| Formula | Symmetry | System | Functional | Remark | Result |
|---|---|---|---|---|---|
| TcReB4 | No. 51 | - | r2SCAN | - | G 278 GPa; E 654 GPa |
| ZrGeO4 | I41/a | - | HSE06 | - | calculated minimum direct energy gap 5.90 eV; calculated band gap including spin-orbit coupling 5.74 eV |
| Mn5Lu3O14 | No. 166 | - | r2SCAN+U | - | total magnetic moment per atom 0.73 μB/atom |
| MnCu4Sn | F-43m | - | r2SCAN | - | bulk modulus K 126 GPa |
| LaLuB2O6 | No. 11 | - | r2SCAN | - | total magnetic moment per atom 0.00 μB/atom |
| BeZnS2 | No. 115 | temperature: 300, grain: 20, mass of: Be, mass: 65.4 | Boltzmann equation in r2SCAN, with Be's mass set to 65.4 | - | coherence fraction κ_C/(κ_P + κ_C) at room temperature from r2SCAN BTE calculations with one element's mass modified 0.31 %; 4-phonon to total scattering rate ratio τ_4ph⁻¹/τ_tot⁻¹ for heat-carrying modes with one element's mass rescaled (phonon BTE, r2SCAN, 300 K) 7.3 %; phonon mean free path at 50% cumulative lattice thermal conductivity at room temperature (BTE, r2SCAN, one element's mass changed) 264.9 nm; κ_L along a at room temperature (BTE, r2SCAN, one element's mass modified) 26.80 W/mK; r2SCAN lattice thermal conductivity κ_lat in the b direction at room temperature from the Boltzmann transport equation with one element's mass altered 26.80 W/mK; lattice thermal conductivity along the c axis at room temperature (BTE, r2SCAN, one element's mass modified) 23.11 W/mK |
| Bi4Ba3O12 | No. 229 | - | r2SCAN+rVV10, for the best-conducting or the mean polarisation | - | energy of the lowest-lying plasmon mode for the most conducting or the mean polarization 1.69 eV |
| WTa2Dy2CaN6 | No. 20 | - | HSE06 | 4f levels left out | calculated band-gap energy 0.58 eV |
| In6MgTe7 | No. 148 | - | r2SCAN | - | average volume per atom 29.8 Å³ per atom |
| TiMnO4 | No. 65 | - | r2SCAN+U | - | mean linear CTE at room temperature (r2SCAN+U, full QHA) 5.9 ppm/°C; proportion of the positive part of the thermal expansion coefficient α at room temperature cancelled by phonons with Grüneisen parameter γ < 0, from r2SCAN with a Hubbard U correction 2 %; ratio of lattice thermal conductivity to linear thermal expansion coefficient at room temperature (r2SCAN+U) 4.21 MW/m |
| BaSnS3 | Pnma | temperature: 900, bands: hse06, carriers: holes, doping: 19 | perturbation theory (r2SCAN) | - | high-frequency dielectric constant used as input to AMSET 6.7 |
| SnInTe2 | No. 166 | - | r2SCAN+rVV10 | - | calculated band-gap energy 0.00 eV |
| Ga3ZnCdAs3S2 | No. 36 | - | HSE06 | - | calculated band-gap energy 1.37 eV |
| CuAc2SbSe5 | No. 62 | - | r2SCAN+rVV10 | without LO-TO splitting | highest phonon wavenumber at q = 0 (without LO–TO splitting) 231 cm⁻¹ |
| Te5S | No. 5 | temperature: 300 | r2SCAN+rVV10 | - | r2SCAN-BTE phonon thermal conductivity at room temperature, maximised over all directions 1.81 W/mK; κ_L (avg., isotopically pure, 300 K, r2SCAN-BTE) 1.30 W/mK; Γ_4ph/Γ_total of heat-carrying phonons at room temperature (r2SCAN, BTE) 7.7 %; mean free path above which phonons carry half of the heat at room temperature (Boltzmann transport, r²SCAN) 21.5 nm; κ_L along a at room temperature (BTE, r2SCAN) 1.22 W/mK; lattice thermal conductivity along the b axis at room temperature (BTE, r2SCAN) 0.84 W/mK |
| Ta2KRb3Cs2O8 | No. 146 | - | PBE0 | - | average volume per atom 24.3 Å³ per atom |
| CuB3SeS3 | C2/m | - | r2SCAN | - | formation energy -0.35 eV atom⁻¹ |
| SnTiS4 | No. 164 | - | r2SCAN+rVV10 | - | bulk modulus K 39 GPa |
| ZrBeSe | No. 164 | - | PBEsol | - | formation energy -0.69 eV atom⁻¹ |
| BaLuYTiO6 | Pc | - | HSE06 | - | calculated minimum direct energy gap 4.83 eV |
| L21 AlCu2Sc | - | - | r2SCAN | - | G 57 GPa; E 148 GPa |
| L12 Ni3Si | - | - | r2SCAN, at 300 K with vibrations | - | vibrationally corrected r²SCAN volume at room temperature 10.52 Å³ per atom |
| NbRbSe3 | No. 19 | (012) surface | r2SCAN+rVV10 | perhaps lowered by a distortion | surface energy per unit area 0.36 J/m2 |
| Ga4SiTe4 | I-4 | - | HSEsol | - | total magnetic moment per atom 0.00 μB/atom |
| KCdCl3 | Pnma | - | HSE06 | - | calculated band-gap energy 5.07 eV |
| Sr3Pb2Ti6SnO18 | Amm2 | - | HSEsol | - | average volume per atom 12.0 Å³ per atom |
| MoNb3PbRbO12 | No. 8 | - | r2SCAN | - | volumetric mass density 5.60 g cm⁻³; cohesive energy (E_coh) 5.94 eV atom⁻¹ |
| Ta2HfN | No. 71 | (101) surface | r2SCAN+rVV10 | - | surface energy per unit area 2.69 J/m2 |
| Sc4O5 | No. 87 | spin-orbit: if heavy | r2SCAN | - | minimum over directions of the phonon-limited resistivity ρ at room temperature (r2SCAN, with SOC correction if any) 21.27 μΩ cm; resistivity anisotropy ρ_max/ρ_min (r2SCAN, with any spin-orbit correction) 1.77; r2SCAN Ziman electron-phonon resistivity at 77 K, SOC-corrected where applicable 1.43 μΩ cm; (1/ρ)(dρ/dT) of the phonon-limited resistivity at room temperature in r2SCAN with any SOC correction 0.460 % per K; τ_Drude (300 K, r2SCAN, SOC-corrected where applicable) 9.1 fs; r²SCAN intraband plasma frequency with spin-orbit coupling correction, if any 4.23 eV |
| Ti3Ru3P2S | P-6 | (12-31) surface | r2SCAN+rVV10 | - | surface energy per unit area 2.06 J/m2 |
| Sn4Ba | No. 63 | - | r2SCAN | - | bulk modulus K 42 GPa |
| AuSiAs | No. 160 | - | r2SCAN | - | bulk modulus K 73 GPa |